## orthorhombic RuPt (Pmma)
LDA results
electronic density of states near the Fermi level (within about 0.4 eV): 1.462 states/eV per atom